DFT (r2SCAN) gives orthorhombic AlOF in No. 62 an electron effective mass of 0.47 m_e.